DFT results

## dissociative electron attachment to gas-phase BH(CO) producing BH⁻ and CO
PBE0-D3(BJ)//ωB97X-D3(BJ) results
remark: not checked against measurements
thermochemical onset at 0 K: 2.22 eV

## adsorbed CCHCHCCCHO on Rh(211)
r2SCAN+rVV10//rev-vdW-DF2 results
remark: the same calculation in rev-vdW-DF2 missed its lab check; the slab's lower magnetic state isn't used
formation energy E$_f$ with respect to gaseous CH$_4$, H$_2$O and H$_2$: 6.69 eV

## SiO$_2$/4H-SiC(1$\bar{1}$00) interface with one nearby C atom replaced by Si, a-SiO$_2$ side, 0.2 Å from interface 1, local coordination 1 O + 3 Si
HISS results
remark: one site in one model; the same calculation in HSE06 missed its lab check
E(+1/0) − E$_V$ in terms of the 4H-SiC valence band edge: 0.70 eV

## cyclo[CH2CH2CH2CHCHCH] adsorbed on Mo(110)
rev-vdW-DF2 results
remark: this method missed its lab check
ΔE$_f$ [CH$_4$(g)/H$_2$(g) reference]: 3.64 eV